Calculated properties

Task: estimate the Boltzmann equation in r2SCAN result for Ga2SiTe (#122).
Answer: wave-like tunneling fraction of the lattice thermal conductivity at 300 K from the Boltzmann transport equation with r2SCAN 0.96 %, ratio of maximum to minimum directional lattice thermal conductivity at 300 K from the Boltzmann transport equation with the r2SCAN functional 1.13, κ_lat along the lowest-conductivity axis (T = 300 K, BTE, r²SCAN) 10.91 W/(m·K), average phonon broadening relative to mode frequency at 300 K from the BTE with the r2SCAN functional 0.58 % and isotropic average of the lattice thermal conductivity at 300 K at the r2SCAN level 11.84 W/(m·K)

Q: What does HSE06+D3 give for Sb4S3 (Pnma)?
A: The net magnetic moment μ is 0.00 μB per atom.

Task: estimate the HSEsol result for InCdSbTe (#160).
Answer: enthalpy of formation -0.35 eV per atom

Task: estimate the r2SCAN+rVV10 result for the (010) face of Ag2GeS3 (#36).
Answer: surface energy 0.41 J m-2